Computed values

When ζ′-Au₅Sn is calculated with BEEF-vdW, the density of states N(E) averaged over approximately E_F ± 0.4 eV is 0.279 states/eV per atom.